Simulation summary

| Crystal | Space group | Case | Theory | Remark | Result |
|---|---|---|---|---|---|
| BaWN$_3$(0 1 0) | C2/m, No. 12 | 3.9 Å slab | r²SCAN+D3(BJ)+SOC | doubtful: it includes the strain energy of another functional's geometry | surface energy σ 0.89 J/m² |
| LaPt$_2$Zn$_4$ | P4$_2$/mnm, No. 136 | - | r²SCAN | - | V/N 17.6 Å³ per atom |
| AgP$_3$O$_8$ | C2/m, No. 12 | Pt replacing Ag, 1 out of 4 | PBEsol | - | substitution energy 2.99 eV |
| PdAgTl2Cl6 | Fm-3m | neutral Tl vacancy, 40-atom cell | r²SCAN+SOC | - | density of states N(E) averaged over approximately E$_F$ ± 0.4 eV 0.243 states/eV per atom |
| AtCl$_3$ | Cmc2$_1$, No. 36 | O replacing Cl (site 3 of 3), 1 out of 24 | rev-vdW-DF2 | - | computed maximum bandgap in the neighbourhood of the Fermi energy 0.799 eV; computed energy gap between occupied and unoccupied states 0.000 eV |
| Zr$_4$GaSb | P4/mcc, No. 124 | Zn replacing Ga, 1 out of 4 | PET-OMAD-S (machine-learned potential) | - | substitution energy 1.06 eV |
| NaHF$_2$(0 0 1) | Pnnm, No. 58 | 6.9 Å slab | r²SCAN | - | computed E$_{gap}$ 7.66 eV |
| Nb2CuCS2 | P3m1 | Ta substituting for Nb (3-fold site), 1 in 8 | BEEF-vdW | - | density of states N(E) averaged over approximately E$_F$ ± 0.4 eV 0.279 states/eV per atom |
| Ti$_3$Ge(0 1 0) | Cmcm, No. 63 | 9.1 Å slab | HSE12s | doubtful: it includes the strain energy of another functional's geometry | surface energy σ 1.92 J/m² |
| MgZnSn2As4 | I-4 | Ga substituting for Mg, 1 in 5 | r²SCAN+SOC | doubtful: it includes the strain energy of another functional's geometry | substitution energy 1.19 eV |
| HfW$_2$RuO$_8$(0 1 0) | Cmm2, No. 35 | 6.9 Å slab | r²SCAN | - | surface energy σ 1.20 J/m² |
| TaNiRh | C2, No. 5 | - | optPBE-vdW | - | V/N 14.5 Å³ per atom |
| CoI$_2$O$_6$(0 0 1) | P2$_1$, No. 4 | 9.3 Å slab | r²SCAN | - | E$_{vac}$ − E$_{VBM}$ 5.11 eV |
| FePtPdCu | I$\bar{4}$m2, No. 119 | neutral Pd antisite on the Pt site, relative to the pure elements, supercell of 32 atoms | mBEEF | doubtful: it includes the strain energy of another functional's geometry | E$_{form}$ 0.28 eV |
| CaGeO$_3$ perovskite | Pnma, No. 62 | - | mBJ | - | computed maximum bandgap in the neighbourhood of the Fermi energy 3.720 eV; computed energy gap between occupied and unoccupied states 3.720 eV |
| RbNaCdO$_2$ | - | (001) surface slab, approximately 7 Å thick, indexed in the ordered unit cell, with K on the outermost Rb sites | PBEsol | - | average distance from each atom to its closest neighbor 2.218 Å; thickness between the outermost atoms 5.588 Å; nearest-neighbor distance between a substituted site and the rest of the film 2.578 Å |